Computed values

Q: What does r²SCAN give for a W₃Al(310) slab (Pm-3n)?
A: The surface formation energy is 3.3 J/m².

Task: estimate the r2SCAN+rVV10 result for Mg₂In₂Te₅ (P6₃/mmc) (spin-unpolarized).
Answer: atomic volume 32 Å^3/atom